First-principles data

MS-B86bl predicts that P substituting for Se (next to 2 Pb and 4 Sn) in lead tin selenide (PbSnSe2) (space group P-1) (1 in 12) (remark: doubtful: it includes the strain energy of another functional's geometry) has a substitution energy E_sub of 1.11 eV.
GFN1-xTB (tight binding) gives HfPt4Se9Te (space group P3m1) (remark: doubtful: it relaxed to a cell whose proportions differ from the given one's by over 8%) an average DOS within approximately ±0.4 eV of the Fermi level of 0.585 states/eV per atom.
DFT (LDA) gives a (100)-oriented surface of tin germanide (SnGe5) (space group Cmc2_1) (12.3 Å film, hydrogen-capped) a valence band maximum below the vacuum level of 4.45 eV.
HSE12s predicts that a (100)-oriented surface of Mg4Zr5 intermetallic (space group I4/mmm) (4.7 Å film) has a work function of 3.39 eV.